DFT results

1. LiK2Te3 in Cmcm: PET-OMat-S (machine-learned potential) wavenumber of the lowest-lying optical phonon at the Brillouin zone centre (negative if imaginary) -96.39 cm-1
2. Al2GaSbAs2 in I-4m2, at 6 GPa: DFT (PBE) wavenumber of the lowest-lying optical phonon at the Brillouin zone centre (negative if imaginary) 57.12 cm-1
3. Al2YN3 in Immm: DFT (PBEsol) wavenumber of the lowest-lying optical phonon at the Brillouin zone centre (negative if imaginary) -210.1 cm-1, orientationally averaged electronic relative permittivity εr,∞ 7.269, direction-averaged n(0) 2.696
4. Zn2SeTe in R3m: PBE+D3(BJ) wavenumber of the lowest-lying optical phonon at the Brillouin zone centre (negative if imaginary) 43.33 cm-1
5. Zn3Mg5Se8 in R3m: MACE-MPA-0 (machine-learned potential) wavenumber of the lowest-lying optical phonon at the Brillouin zone centre (negative if imaginary) -77.35 cm-1
6. In6P5As in C222, -2.4% biaxial strain in the (001) plane: GFN1-xTB (tight binding) wavenumber of the lowest-lying optical phonon at the Brillouin zone centre (negative if imaginary) 39.62 cm-1
7. rock-salt aluminium nitride, -3% biaxial strain in the (001) plane, other dimensions held: PET-MAD-S 1.6+D3(BJ) (machine-learned potential) wavenumber of the lowest-lying optical phonon at the Brillouin zone centre (negative if imaginary) 455.7 cm-1
8. carbon, sheet, -1.5% uniaxial strain along a shortest lattice vector: GFN1-xTB (tight binding) wavenumber of the lowest-lying optical phonon at the Brillouin zone centre (negative if imaginary) 760.4 cm-1
9. wurtzite zinc monoxide in P63mc, +1.6% uniaxial strain along [1-100], other dimensions held: r2SCAN+D3(BJ)-ATM wavenumber of the lowest-lying optical phonon at the Brillouin zone centre (negative if imaginary) 93.32 cm-1
10. hcp Ni in P63/mmc, -2.4% biaxial strain in the (11-20) plane: PW91 wavenumber of the lowest-lying optical phonon at the Brillouin zone centre (negative if imaginary) 134.7 cm-1
11. Al2NiRu in P4/mmm, -1.5% uniaxial strain along [100], other dimensions held: PET-OMat-S (machine-learned potential) wavenumber of the lowest-lying optical phonon at the Brillouin zone centre (negative if imaginary) 166.3 cm-1
12. zinc-blende aluminum monophosphide in F-43m, -3% biaxial strain in the (110) plane: GFN1-xTB (tight binding) wavenumber of the lowest-lying optical phonon at the Brillouin zone centre (negative if imaginary) 380.1 cm-1